Calculated properties

crystal & symmetry & theory & calculated energy difference ΔE$_{g}$ between the smallest direct and fundamental band gaps using the optimally tuned (OT) hybrid [eV] \\
\hline
GaB$_{2}$F$_{7}$ & P1 & an optimally tuned hybrid (PBE-based, with a spin-orbit correction) & 0.12 \\